First-principles data

When slip by [100] on (010) in Cu3Ge (space group Pmmn) (between atomic planes 2.08 Å apart, axes b < c < a) is calculated with RPBE on r2SCAN geometries (remark: not checked against measurements), the unstable stacking fault energy γ_usf with relaxation only normal to the slip plane is 502 mJ/m².
When W on Zn's site in ZnTe (space group F-43m) is calculated with DD-RSH-CAM (remark: a charge may not be stable), the lowest stable charge state q is -2 e.
We ran r2SCAN+rVV10 on one H2 molecule in a-Si₂N₂O (at one cell's bottleneck, in a ring of 5 Si, 4 N and 1 O atoms, centred 1.87 Å from the nearest atom of the undisturbed glass, closest contact H to N 1.93 Å) (remark: not checked against measurements; a learned potential made the glass) and found that its Ea for permeation (highest transition state on the easiest route through the glass vs. the free gas) is 1.67 eV, its diffusion barrier (highest point on the lowest-barrier path through the glass, relative to the lowest-energy site) is 1.79 eV and its zero-point vibrational energy correction to the permeation barrier height is 0.19 eV.
We ran B2GP-PLYP-D3(BJ)//ωB97X-D3(BJ) on dissociative electron attachment to gas-phase Co(NO) giving Co⁻ + NO (remark: not checked against measurements; the double hybrid and the other functionals disagree; a ground state's spin is unsure; lacks the spin-orbit correction) and found that its minimum energy thermochemically required for the reaction at 0 K is -0.38 eV.
When the decomposition of adsorbed Ru(tmm)(CO)₃ to adsorbed Ru(CO)₃ and adsorbed trimethylenemethane on Ru(10-15) (tmm: trimethylenemethane) is calculated with r2SCAN+rVV10//rev-vdW-DF2 (remark: this method puts whole depositions too far uphill), the ΔE_rxn (species adsorbed separately) is -0.87 eV.
When a Zn atom (bonded to 4 O; 3.54 Å from the defect) at an O vacancy (charge +2; the missing O was bonded to 3 Ga; nearest metals Ga at 1.7 Å, Ga at 2.1 Å, Ga at 2.7 Å, Ga at 2.7 Å and In at 3.3 Å) in non-crystalline InGaZnO₄ formed by cooling at 3 kelvin per picosecond is calculated with HSE06 on r2SCAN geometries (remark: such values missed their lab check; a learned potential made the glass; includes a lasting rearrangement of the glass), the ⁶⁷Zn C_Q is -13.8 MHz.
We ran r2SCAN+rVV10 on one Bi atom on free-standing monolayer 1H-WS2 with one S vacancy in the upper face (at the transition state for passing through) and found that its z − z_mid, with z_mid the mid-plane of the sheet is -1.19 angstrom, its Bi Bader charge is 0.44 e, its Hirshfeld atomic spin moment, Bi is 0.17 Bohr magnetons, its total spin moment M_tot is 1 Bohr magnetons, its r_min(Bi–S) is 2.43 angstrom and its r_min(Bi–W) is 2.67 angstrom.
When the reaction O-GaEt2* + H2O + H2O → O-GaEt(OH)* + C2H6 + H2O (co-reactant's ligand exchange; following O-H* + GaEt3 → O-GaEt2* + C2H6; the grafted Ga is bonded to one O and one OH of the surface) on SiO₂(101) surface (α-cristobalite) bearing 4.9 OH/nm² as single silanols (1.63 nm² cell) is calculated with transition-state theory on RPBE//r2SCAN+rVV10 (remark: r2SCAN+rVV10 missed its lab check on barriers), the log10 k (s⁻¹) for barrier crossing from the adsorbed state, 100 °C is -0.3, the log10 k (s⁻¹) for barrier crossing from the adsorbed state, 200 °C is 2.4, the log10 k (s⁻¹) for barrier crossing from the adsorbed state, 300 °C is 4.1 and the log10 k (s⁻¹) for barrier crossing from the adsorbed state, 400 °C is 5.3.
We ran HSE06 on Os on Zr's site in monoclinic ZrO2 (space group P21/c) (net spin 1 μB at charge -1 and 0 μB at charge -2) and found that its total mass-weighted distortion ΔQ (-1/-2) is 4.10 amu^½ Å and its ΔR_max between charge states -1 and -2 is 0.26 angstrom.
We ran r2SCAN+rVV10 on the reaction GaCl(g) → GaCl* (adsorption of a growth species) on clean (110)-oriented InP surface (1.47 nm² cell) (remark: charges from the smooth valence density) and found that its Bader charge of the adsorbed Ga atom is 0.57 e and its Bader charge of the adsorbed Cl atom is -0.64 e.
We ran r2SCAN-D4//ωB97X-D3(BJ) on the gas-phase dissociative ionization e⁻ + RhCp(chd) → Rh(chd) + Cp⁺ + 2 e⁻ (chd: 1,3-cyclohexadiene) (remark: not checked against measurements) and found that its minimum energy thermochemically required for the reaction at 0 K is 12.71 eV.
We ran HISS on a regular O atom near the interface of amorphous Al2O3 on β-Ga2O3(-201) (1.0 Å into the amorphous Al2O3 from interface 2, total charge +1, reaction: O-H → H on another O, sought towards the channel's middle) (remark: one path at one site in one model; not checked against measurements) and found that its energy barrier from the initial state to the transition state is 0.89 eV, its back-reaction barrier, Eb,rev is 0.61 eV and its reaction energy (negative = exothermic) is 0.28 eV.
We ran r2SCAN+rVV10 on vacancy-compensated Ca-doped Pca2₁ HfO₂, Ca on 3.12% of cation sites and vacancies on 1.56% of O sites (stress-free, one quasi-random Hf31CaO63 cell, uniform polarization reversal through the tetragonal structure) (remark: this method missed its lab check; real films switch at far lower fields) and found that its intrinsic switching field from the maximum slope of the energy path, forward is 15.3 MV/cm and its Ec,int from the path's maximum slope, backward direction is 12.5 MV/cm.
When polar orthorhombic (Pca21) HfO2 with Ta on 12.5% of the cation sites and N on 6.25% of the anion sites (stress-free, one quasi-random Hf28Ta4O60N4 cell, uniform polarization reversal with oxygen crossing the cation planes, through Pbcm) is calculated with r2SCAN (remark: the same calculation in r2SCAN+rVV10 missed its lab check; real films switch at far lower fields), the intrinsic switching field from the maximum slope of the energy path, forward is 17.5 MV/cm and the Ec,int from the path's maximum slope, backward direction is 17.8 MV/cm.
We ran r2SCAN molecular dynamics on one impact of a neutral 8 eV He atom on bare W(100) slab (incident along the normal, on a line that passes 0.93 Å from W at the top and 1.44 Å from W 1.5 Å below the top, slab at 0 K) (remark: one trajectory, not a mean) and found that its residual kinetic energy of the retained atoms when the run ends at 114 fs is 0.12 eV, its final ΔE_pot (t = 114 fs) is 0.23 eV and its energy extracted by the damping forces emulating the rest of the solid over the whole 114 fs run is 0.03 eV.
We ran r2SCAN+rVV10 on a 180° domain wall of (010) orientation in Zr₀.₇₅Hf₀.₂₅O₂ in its polar orthorhombic Pca2_1 structure (with the tetragonal pattern kept and the polar layers in register, cations ordered with one Hf in each 12-atom cell) (remark: not checked against measurements) and found that its calculated VBM–CBM gap (of a single domain, on the supercell's k-mesh) is 4.48 eV, its calculated VBM–CBM gap (with the walls, on the supercell's k-mesh) is 4.40 eV, its valence band edge relative to the single-domain value is 0.09 eV and its conduction band edge relative to a single domain's is 0.01 eV.